First-principles data

Formula, Functional, Remark, ΔH_rxn at 298 K [kJ mol⁻¹]
the gas-phase reaction Al(CH3CH(CH2)CH3)2Br → Al(CH3CH(CH2)CH3)(CH3)Br + CH3CHCH2, ωB97M(2)//PBE0-D3(BJ), not checked against measurements, 82.0
gas-phase reaction MoOCl4 → MoCl4 + O, ωB97M-V//PBE0-D3(BJ), "not checked against measurements; unsure, as CCSD(T) disagrees", 424.9